* Ta₆C₃O [#166]: r2SCAN+rVV10 volume 13 Å³ per atom
* PbPtF4 [I4/mcm]: HSE06 volume 16 Å³ per atom